Li2Tl2STe3 (C2) | DD-r2SCANH+SOC | calculated lowest direct band-gap energy E_dir 1.379 eV
Y2ScCu3O6 (C2/m) | MACE-MPA-0 (machine-learned potential) | cell volume per atom 15 A^3/atom